First-principles data

Compound & Space group & System & Theory & Remark & Result \\
\hline
Cu$_8$In & I4/mmm & (100) facet, 7.8 Å film & HSE06 & doubtful & mean density of states in a window of roughly ±0.2 eV centred on E$_F$ 0.225 states/eV per atom \\
V$_8$Ru & I4/mmm & (110) facet, 6.3 Å film & r2SCAN & doubtful & mean density of states in a window of roughly ±0.2 eV centred on E$_F$ 1.297 states/eV per atom \\
Ba$_4$Mg$_5$Y & P4/mmm & (110) facet, 5.8 Å film & PBEsol & - & mean density of states in a window of roughly ±0.2 eV centred on E$_F$ 1.350 states/eV per atom \\
ZrRh$_5$Al$_4$ & P4/mmm & (101) facet, 8.7 Å film & r2SCAN & - & mean density of states in a window of roughly ±0.2 eV centred on E$_F$ 0.411 states/eV per atom \\
PdAu$_2$In$_6$ & Immm & (001) facet, 13.7 Å film & SG4 & - & mean density of states in a window of roughly ±0.2 eV centred on E$_F$ 0.453 states/eV per atom \\
Cr$_2$RhN & R3m & (11$\bar{2}$0) facet, 8.0 Å film & SCAN+rVV10 & - & mean density of states in a window of roughly ±0.2 eV centred on E$_F$ 0.949 states/eV per atom \\
LaBi$_3$ & I4/mmm & (100) facet, 7.1 Å film & LDA & doubtful & mean density of states in a window of roughly ±0.2 eV centred on E$_F$ 0.731 states/eV per atom \\
TaCo$_3$ & P6$_3$/mmc & (0001) facet, 10.3 Å film & HSE03 & - & mean density of states in a window of roughly ±0.2 eV centred on E$_F$ 0.250 states/eV per atom; spin polarization around the Fermi energy 33.07 %; maximum spin magnetic moment on a single atom 1.746 μ_B \\